r²SCAN gives AuLaO3 (space group Pbcm, no. 57) an energy to give off O2 of 1.47 eV per molecule and a mass that the first step gives off as O2 of 4.2 %.